Simulation summary

NaAgBr2 (P4/mmm); BLYP; lowest q = 0 optical phonon frequency ν_opt (minus sign if imaginary): 37.79 1/cm
Mn₂ZnAl (P4/mmm, no. 123); GGA-PBEsol; lattice parameter a: 2.709 Å; unit-cell edge length c: 6.945 Å; theoretical density: 6.589 g cm⁻³; avg. NN distance rNN: 2.584 Å
TiVO₄ (Cmmm, no. 65), uniaxial strain ∥ [010]: -3%, transverse dimensions constant; GGA-PBE (remark: doubtful); energy relative to the unstrained structure: 14.14 meV atom⁻¹
cubic CdSe (F4̄3m, no. 216); GW (G0W0 from PBE); computed Eg: 1.3 eV; vs measured: band gap = 1.67 eV (zincblende)
SnMoS₄ (P6̄m2, no. 187), under biaxial strain of -2.4% in the (0001) plane; rev-vdW-DF2; volume: 19 Å³ per atom
BeMg₃Hg₃Te₇ (R3m, no. 160); SevenNet-0 (machine-learned potential); c44: 9.70 GPa
wurtzite GaAs; GFN1-xTB (tight binding); lowest q = 0 optical phonon frequency ν_opt (minus sign if imaginary): 47.03 1/cm
GaSb-I; GGA-PBEsol; Vickers hardness (empirical model): 4.606 GPa; vL (polycrystal): 4.052 km/s; aggregate shear-wave velocity VS: 2.340 km/s; elastic-constant Debye temperature TD: 253.1 K; vs measured: hardness = 450 kgf/mm² (zincblende), longitudinal speed of sound = 4.3 km/s, transverse speed of sound = 2.52 km/s, Debye temperature = 266 K (zincblende, 300 K)
RuCoNi₂Si₈ (P4mm, no. 99); LDA (remark: doubtful: it includes the strain energy of another functional's geometry); E_f: -0.5 eV/atom
Cu4GaVO8 (I-4m2); GGA-PBEsol; near-Fermi-level density of states (DOS, window half-width ≈ 0.4 eV): 0.368 states/eV per atom; spin polarisation near the Fermi level: -16.07 %; highest spin moment of any atom: 0.425 μ_B
W₃MoS₆Te₂ (Pm, no. 6); optB88-vdW; average electron effective mass: 0.66 mₑ
YAlS₃ (R32, no. 155); GGA-PBEsol; theoretical density: 3.384 g cm⁻³; avg. NN distance rNN: 2.489 Å; lattice parameter a: 6.464 Å; unit-cell edge length c: 17.25 Å; d_avg (S site to first-shell neighbours): 2.513 Å
Cs₃BrI₂ (P4/mmm, no. 123), under biaxial strain of +1.5% in the (001) plane; GGA-PBEsol; orientationally averaged effective hole mass (harmonic average): 1.085 mₑ; energy relative to the unstrained structure: 1.694 meV atom⁻¹; average in-plane stress (σxx + σyy)/2 (tensile > 0): 0.430 GPa
Sn₃Ge₃As₈ (R3, no. 146), -3% [0001] uniaxial strain; r²SCAN; volume: 25 Å³ per atom
FeB-type HfSi, +2% [100] uniaxial strain; GGA-PBEsol; computed Eg: 0.0 eV
WTe2, sheet; GGA-PBEsol; ionization energy: 4.8 eV